Simulation summary

Cs2RbIrO6 [Fm-3m]; PBEsol0; calculated band gap E_g 2.2 eV
In4N2PAs [P3m1]; WC; calculated band gap E_g 0.0 eV